DFT results

diamond cubic silicon, gold–boron defect pair (Au_{Si}–B_{Si}), charge 0, spin 1, about C1 symmetry, nucleus: Si with 4 Si at 2.35 to 2.36 Å, 6.82 Å from the atom with the most spin
functional: HSE06
remark: the ground state is unsure
spin density integrated over the atom's Voronoi cell: 0.034 electrons
atomic s spin population ρs (PAW sphere): 0.003 electrons
site-projected net spin of p character (PAW sphere): 0.014 electrons
integrated d spin density inside the atomic PAW sphere: 0.001 electrons

4H-SiC (P63mc), Cl on C's site next to interstitial H, 4H polytype, charge +1, spin 1/2, on the quasi-cubic site of C, about C1 symmetry, nucleus: C with 4 Si at 1.86 to 1.89 Å, 4.36 Å from the atom with the most spin
functional: r²SCAN on HSE06 geometries
spin density integrated over the atom's Voronoi cell: 0.016 electrons